Q: What does GW (G0W0@r²SCAN) give for the rubidium sodium tantalum oxide RbNaTa2O6 (space group Fm-3m) (start: r²SCAN)?
A: The calculated band gap is 3.91 eV.

Q: What does DFT (r2SCAN) give for V2SiB2 (space group P63/mmc)?
A: The calculated band gap is 0.00 eV.

Q: What does DFT (r2SCAN) give for the manganese iron nitride MnFe3N (space group Pm-3m)?
A: The calculated band gap is 0.00 eV.

Q: What does DD-r²SCANH with spin-orbit coupling give for Li2O4SiZn (space group I-4)?
A: The calculated band gap is 7.97 eV.

Task: estimate the DFT (PBE) result for the Fe-Ga compound Fe3Ga (space group Pm-3n).
Answer: calculated band gap 0.00 eV

Task: estimate the hybrid DFT (HSE06) result for MgSiF6 (space group R-3).
Answer: calculated band gap 10.42 eV

Task: estimate the hybrid DFT (HSE06) result for the cesium lutetium hafnium oxide CsLuHfO4 (space group P2/c).
Answer: calculated band gap 5.00 eV

Task: estimate the DFT (PBE) result for S (space group P3121) (no spin).
Answer: calculated band gap 2.49 eV
Measurements on S (Fddd) find a band gap of 2.5 eV.